DFT results

regular C-C bond with an added F atom near the SiO2/polar-face 4H-SiC interface (model 4), 1.1 Å into the 4H-SiC from its (0001) silicon-face interface with SiO2 (interface 1)
functional: HISS
remark: one site in one model; the passivant doesn't stay bonded at the defect; the defect moves or rebonds away from this site; not checked against measurements
binding energy (positive if bound) relative to a free F atom (charge 0 before and after): 1.72 eV
binding energy (positive if bound) relative to a free F atom (Fermi level at the VBM of 4H-SiC): 3.52 eV

O dangling bond (backed by one Si) with added F near the interface of SiO2 on Si(001) (model 2), at a depth of 3.8 Å in amorphous SiO2 from interface 2
functional: HISS
remark: one site in one model; its depth differs with its charge; the site was built around H, so may be tight; a lower structure may be missing; the passivant doesn't stay bonded at the defect; the defect moves or rebonds away from this site; not checked against measurements
binding energy (positive if bound) relative to a free F atom (charge -1 before and after): 2.71 eV
binding energy (positive if bound) relative to a free F atom (Fermi level at the VBM of Si): 2.71 eV
binding energy (positive if bound) relative to a free F atom (Fermi level at mid-gap of Si): 2.71 eV
binding energy (positive if bound) relative to a free F atom (Fermi level at the CBM of Si): 2.71 eV

Si dangling bond backed by N_2O, with added F, in the interface region of Si2N2O on a Si(001) substrate, at a depth of 3.5 Å in amorphous Si2N2O from interface 1
functional: HSE06
remark: one site in one model; the site was built around H, so may be tight; a lower structure may be missing; not checked against measurements
binding energy (positive if bound) relative to a free F atom (charge 0 before and after): 6.59 eV
binding energy (positive if bound) relative to a free F atom (Fermi level at the VBM of Si): 6.59 eV
binding energy (positive if bound) relative to a free F atom (Fermi level at mid-gap of Si): 6.59 eV
binding energy (positive if bound) relative to a free F atom (Fermi level at the CBM of Si): 6.59 eV

an O vacancy with added F near the interface of SiO2 on relaxed Si0.25Ge0.75(001), 0.0 Å into the amorphous SiO2 from interface 1
functional: HISS
remark: one site in one model; not checked against measurements
binding energy (positive if bound) relative to a free F atom (Fermi level at the VBM of Si0.25Ge0.75): 4.42 eV
binding energy (positive if bound) relative to a free F atom (Fermi level at mid-gap of Si0.25Ge0.75): 3.87 eV